Computed values

crystal & case & theory & shortest distance from the molecule's H to an inhibitor's I [Å] & height of the precursor's Ru above the undisturbed layer's top heavy atom [Å] & net Bader charge of the adsorbed molecule [e] \\
\hline
clean (111) facet of Cu & bis(ethylcyclopentadienyl)ruthenium adsorbed on a full inhibitor layer of iodoethane (bound by EtI → C2H5* + I*; 2.7 per nm²), 1.48 nm² supercell & r2SCAN+rVV10 & 3.04 & 3.6 & -0.03 \\